Calculated properties

PBE+U gives ScFeO3 in Cc a ΔE_f of -2.8 eV per atom.
PBE gives Sc3Ga2AlN6 in Cm (remark: doubtful: it includes the strain energy of another functional's geometry) a ΔE_f of -1.3 eV per atom.